{"compound": "MgV4O8", "space_group": "Imm2", "method": "DFT-HSE06", "calculated bandgap energy [eV]": 2.1}
{"compound": "LiThPtIn", "space_group": "F-43m", "method": "DFT-HSE06", "calculated bandgap energy [eV]": 0.9}